First-principles data

According to GGA-PBEsol, RbLiCrO<sub>4</sub> [No. 173] has a B<sub>0</sub> of 30 GPa.

According to r²SCAN, HfPtGe [No. 62] has a B<sub>0</sub> of 190 GPa.

At the PET-OMat-S (machine-learned potential) level, Co<sub>2</sub>Rh<sub>3</sub>NiAl<sub>6</sub> [No. 6] shows a B<sub>0</sub> of 176 GPa.

According to r²SCAN, SnGeSi<sub>4</sub>N<sub>8</sub> [No. 82] has a B<sub>0</sub> of 235 GPa.

At the LDA level, NTe [No. 63] (P21/c starting geometry) shows a B<sub>0</sub> of 48 GPa.

According to PET-OMAD-S (machine-learned potential), Ti<sub>2</sub>NbMo<sub>5</sub> [No. 123] has a B<sub>0</sub> of 196 GPa.

At the SevenNet-l3i5 (machine-learned potential) level, Cd<sub>3</sub>Hg<sub>3</sub>TeS<sub>3</sub>Se<sub>2</sub> [No. 8] shows a B<sub>0</sub> of 46 GPa.

At the r²SCAN level, CoGeO<sub>3</sub> [No. 155] shows a B<sub>0</sub> of 215 GPa.

At the GGA-PBEsol level, Sr<sub>2</sub>ZrO<sub>2</sub>Se<sub>2</sub> [No. 139] shows a B<sub>0</sub> of 79 GPa.

According to r²SCAN, Au2CdSiS2Se2 [C2] has a B<sub>0</sub> of 40 GPa.

According to r²SCAN, ScTi<sub>2</sub>As [No. 63] has a B<sub>0</sub> of 107 GPa.

At the PET-OMat-S (machine-learned potential) level, FeIrN<sub>4</sub> [No. 18] shows a B<sub>0</sub> of 290 GPa.

At the r²SCAN level, Rb<sub>4</sub>IrS<sub>4</sub> [No. 12] (remark: not the ground state) shows a B<sub>0</sub> of 20 GPa.

According to GGA-PBEsol, MgPd<sub>5</sub>Hg<sub>2</sub> [No. 139] has a B<sub>0</sub> of 149 GPa.

According to PET-OMAD-S (machine-learned potential), ordered Hf<sub>3</sub>Ge<sub>0.5</sub>Si<sub>0.5</sub> [No. 200] has a B<sub>0</sub> of 114 GPa.

At the r²SCAN level, La<sub>2</sub>Lu<sub>2</sub>Ge<sub>2</sub>O [No. 139] shows a B<sub>0</sub> of 82 GPa.